DFT results

When Li₂VO₃ in C2/m (ion: H, by: interstitial, directions: 1) is calculated with a search for hops corrected in HSE06 (with a learned potential, which alone relaxed some or all structures) (remark: here with no correction for the supercell's size), the E_m (H_i, lowest-barrier path, HSE06) is 0.52 eV.
When Bi₂CoIrSe₂ in P2₁ is calculated with r2SCAN+rVV10, the V/N is 20.8 A^3/atom.
We ran r2SCAN+rVV10 on BaCuSi in P2₁3 and found that its mass per unit volume is 5.33 g/cm3, its energy relative to the most stable decomposition products is 21 meV/atom, its cohesive energy per atom is 4.09 eV/atom and its DOS at the Fermi level is 0.45 per eV per atom.
When NaAlGeO₄ in Pna2₁ is calculated with DFT (r2SCAN), the formation energy is -2.43 eV/atom.
When Co₄Sc₃Cr₂V₃O₁₆ in P2₁ is calculated with hybrid DFT (HSE06), the computed band gap is 2.80 eV.
We ran hybrid DFT (HSE06) on Sr3Mg3Te2O12 in Ia-3d and found that its computed direct gap E_g^dir is 4.86 eV.
We ran r2SCANh on USc₆C₆ in R3̄ and found that its computed direct gap E_g^dir is 0.87 eV, its mass per unit volume is 5.06 g/cm3 and its energy relative to the most stable decomposition products is 28 meV/atom.
We ran DFT (r2SCAN) on a (001) slab of Ni₃Cu₂ in I4/mmm and found that its r2SCAN molecular adsorption energy of H₂O is -0.30 eV.